First-principles data

Calculations on AgBS2 (I-42d, no. 122) with r2SCAN yield a formation energy from the elements of -0.33 eV atom⁻¹.
With r2SCAN+rVV10, we obtain for TeO2 (P-1, no. 2) a formation energy from the elements of -1.09 eV atom⁻¹. Experiment gives TeO2 (P41212) a formation enthalpy of -77.58 kcal/mol (291 K).
With r2SCAN+U, we obtain for HfMnCa2O6 (P21/c, no. 14) a formation energy from the elements of -3.14 eV atom⁻¹.
Calculations on ordered Ba0.8Sr0.2Te (R-3m, no. 166) with r2SCAN+rVV10 yield a formation energy from the elements of -2.09 eV atom⁻¹.
Calculations on VLiRb2S4 (Fddd, no. 70) with r2SCAN+rVV10 yield a formation energy from the elements of -1.38 eV atom⁻¹.
With r2SCAN, we obtain for CdB2H8 (P42nm, no. 102) a formation energy from the elements of -0.03 eV atom⁻¹.
Calculations on Co2LiO4 (C2/c, no. 15) with r2SCAN+U yield a formation energy from the elements of -1.40 eV atom⁻¹.
Calculations on La2SiO5 (P21/c, no. 14) with r2SCAN yield a formation energy from the elements of -3.54 eV atom⁻¹.
With r2SCAN+U, we obtain for VCaSi4O11 (Pna21, no. 33) a formation energy from the elements of -3.03 eV atom⁻¹.
With r2SCAN, we obtain for PaO2 (Fm-3m, no. 225) a formation energy from the elements of -3.83 eV atom⁻¹.
With r2SCAN, we obtain for Ru3ZrBa4O12 (R-3m, no. 166) a formation energy from the elements of -2.45 eV atom⁻¹.
With r2SCAN+rVV10, we obtain for ZnLaCsTe3 (Cmcm, no. 63) a formation energy from the elements of -1.35 eV atom⁻¹.
Calculations on Ba2GdB2O6Cl (P21/m, no. 11) with r2SCAN yield a formation energy from the elements of -3.16 eV atom⁻¹.
With r2SCAN+rVV10, we obtain for SrH4P2O6 (P-1) a formation energy from the elements of -1.94 eV atom⁻¹.
With r2SCAN, we obtain for glaserite-type V2YK3O8 a formation energy from the elements of -2.80 eV atom⁻¹.
Calculations on Li4NCl (R-3m) with r2SCAN yield a formation energy from the elements of -1.01 eV atom⁻¹.
Calculations on MoSnInO6 (P42nm, no. 102) with r2SCAN+U yield a formation energy from the elements of -1.95 eV atom⁻¹.
With r2SCAN+rVV10, we obtain for BiBa4PO (I4mm, no. 107) a formation energy from the elements of -1.72 eV atom⁻¹.
With r2SCAN, we obtain for GaKP4O12 (C2/m, no. 12) a formation energy from the elements of -2.34 eV atom⁻¹.
Calculations on Na2SeO4 (Fddd, no. 70) with r2SCAN yield a formation energy from the elements of -1.49 eV atom⁻¹. Measurements on it find a formation enthalpy of -258 kcal/mol (298 K).
Calculations on ZnGa4As4S (R3m) with r2SCAN yield a formation energy from the elements of -0.54 eV atom⁻¹.
With r2SCAN+U, we obtain for MnBaF5 (P212121, no. 19) a formation energy from the elements of -3.45 eV atom⁻¹.
With r2SCAN+U, we obtain for BaMn(CO3)2 (R-3) a formation energy from the elements of -2.18 eV atom⁻¹.
Calculations on AgGeSiP3 (Cm) with r2SCAN yield a formation energy from the elements of -0.08 eV atom⁻¹.
With r2SCAN, we obtain for InMgF5 (C2/c, no. 15) a formation energy from the elements of -3.23 eV atom⁻¹.
Calculations on BaCu2SiS4 (I222) with r2SCAN yield a formation energy from the elements of -1.06 eV atom⁻¹.
Calculations on NpCuCsS3 (Cmcm, no. 63) with r2SCAN+rVV10 yield a formation energy from the elements of -1.55 eV atom⁻¹.
With r2SCAN, we obtain for Zn7CaO8 (P3m1, no. 156) a formation energy from the elements of -1.79 eV atom⁻¹.
With r2SCAN, we obtain for YAgC2O6 (C2/c, no. 15) a formation energy from the elements of -1.95 eV atom⁻¹.
Calculations on Bi10O24Se3 (C2, no. 5) with r2SCAN yield a formation energy from the elements of -1.18 eV atom⁻¹.
With r2SCAN, we obtain for Ag6BaF12 (R-3m, no. 166) a formation energy from the elements of -1.73 eV atom⁻¹.
Calculations on AuEuP (P63/mmc, no. 194) with r2SCAN yield a formation energy from the elements of -1.07 eV atom⁻¹.